{"compound": "indium antimonide (InSb)", "space_group": "F-43m, No. 216", "system": "under [100] uniaxial tensile stress", "method": "r2SCAN", "d_min(In–Sb) at peak stress (neighbor pairs of the unstrained lattice) [angstrom]": 3.02, "maximum In–Sb bond length at peak stress (bonds as defined in the unstrained crystal) [angstrom]": 3.02}